DFT results

We ran r2SCAN on Fe2Pd8Al (space group C2/m) and found that its smallest interatomic separation is 2.582 Å. We ran r2SCAN on InBiS2 (space group P21/m) and found that its smallest interatomic separation is 2.611 Å. When Na2ZrTeO6(11-20) (space group R-3) (8.3 Å thick film) is calculated with HSE06 (remark: doubtful: two programs disagree under PBEsol), the smallest interatomic separation is 1.821 Å. When Bi3SbSe6 (space group P2_1/m) is calculated with PBEsol, the smallest interatomic separation is 2.667 Å. When HfTiGe4 (space group C2/m) is calculated with PBEsol, the smallest interatomic separation is 2.745 Å. When TiMo2NbC4 (space group C2/m) is calculated with r2SCAN, the smallest interatomic separation is 2.127 Å. When Ba2Pt2In (space group C2/c) is calculated with r2SCAN, the smallest interatomic separation is 2.766 Å. We ran HSE06 on beta-CsBiS2 and found that its smallest interatomic separation is 2.519 Å. We ran PBEsol on CrRu5 (space group Cm) and found that its smallest interatomic separation is 2.578 Å. When double perovskite MgSm2IrO6 is calculated with PBEsol (remark: doubtful), the smallest interatomic separation is 1.985 Å. When Mg3PdZn (space group C2/m) is calculated with r2SCAN, the smallest interatomic separation is 2.619 Å. When Pd7Au5 (space group C2/m) is calculated with r2SCAN, the smallest interatomic separation is 2.793 Å. When SrAgVTe3 (space group P2_1/m) is calculated with r2SCAN, the smallest interatomic separation is 2.747 Å. When TiTaNb3 (space group C2/m) is calculated with r2SCAN, the smallest interatomic separation is 2.776 Å. We ran r2SCAN on LaAs2 (space group P2_1/c) and found that its smallest interatomic separation is 2.466 Å. We ran r2SCAN on Pd8SnSb2 (space group C2/m) and found that its smallest interatomic separation is 2.629 Å. We ran r2SCAN on Ba4Ag2N (space group P2_1/m) and found that its smallest interatomic separation is 2.460 Å. When Ru5Rh (space group C2/m) is calculated with r2SCAN, the smallest interatomic separation is 2.592 Å. We ran r2SCAN on TiSiNbGe3 (space group C2) and found that its smallest interatomic separation is 2.583 Å. We ran r2SCAN on Ir2Al8Ge (space group C2/m) and found that its smallest interatomic separation is 2.408 Å. We ran r2SCAN on BaAuO2 (space group C2/m) and found that its smallest interatomic separation is 2.018 Å. When Tl5Br4I (space group C2/m) is calculated with HSE06, the smallest interatomic separation is 3.357 Å. We ran r2SCAN on Pt3Ga(101) (space group I4/mcm) (6.7 Å thick film) (remark: doubtful: the cells may differ in a second way, such as a distortion that only some of them made, so their differences needn't come from the stated change) and found that its smallest interatomic separation is 2.525 Å. When RuSbAs (space group P2_1/c) is calculated with r2SCAN, the smallest interatomic separation is 2.487 Å.